* titanium(III) nitride, phosphorus dopant on a nitrogen site, 1 in 16: r2SCAN substitution energy 4.3 eV